Calculated properties

According to PBEsol ΔSCF on r²SCAN+rVV10 geometries, a surface W atom (bonded to 10 W, and to O and C of the adsorbate; level with the adsorbate-free surface's top heavy atom) beside reacted CoCp(CO)2 (split into C6H5CoO (on W) and CO (on W)) on clean W(110) (surface concentration Γ = 0.88 nm⁻²) (remark: its lab check passed, but had no case like this; other products may be lower) has a core-level W 4f7/2 binding energy (from the Fermi level, calibrated to one measured line) of 31.47 eV and a core-level W 4f7/2 binding-energy shift (relative to the substrate's own line) of 0.08 eV.